First-principles data

Cu(111) (clean surface), N atom (bonded to 2 C and Si) of intact adsorbed SiH2(NEt2)2, adsorbed at a surface density of 0.67 × 10¹⁴ per cm² | RPBE ΔSCF on r2SCAN+rVV10 geometries (remark: not checked against measurements) | core-level N 1s binding-energy shift (relative to N bonded to 2 C and Si in gaseous SiH2(NEt2)2, after adding the adsorbate-free surface's work function): -0.56 eV